Simulation summary

| compound | symmetry | case | functional | result | measured |
|---|---|---|---|---|---|
| Cs9AsTe3 | No. 10 | - | HSE | calculated smallest valence-to-conduction band separation at the same k-point 0.81 eV; calculated band gap with SOC 0.80 eV | - |
| HfSe2Cl2 | C2/m | - | HSE | calculated smallest valence-to-conduction band separation at the same k-point 1.69 eV; calculated band gap with SOC 1.58 eV | - |
| AgScSi2O6 | C2/c | - | HSE | formation energy -2.71 eV per atom | - |
| CrB-type NbB(111) slab | - | - | r²SCAN | work function Φ 4.17 eV | NbB (Cmcm): work function = 3.58 eV (extrapolated to 0 K from linear high-temperature dependence) |
| Sc2GeSe4 | No. 166 | - | r²SCAN+rVV10 | theoretical density 4.78 g cm⁻³; decomposition energy ΔE_d (compound minus competing phases) 96 meV per atom; cohesive energy 4.70 eV per atom | - |
| Li4NiSn4O12 | No. 4 | - | r²SCAN | net spin moment 0.00 μB per atom | - |
| Cs2PbW3O12 | No. 155 | element: O | r²SCAN | formation energy of a surface O vacancy -0.38 eV | - |
| MnVW6Se16 | No. 38 | - | HSE | calculated E_g 0.71 eV | - |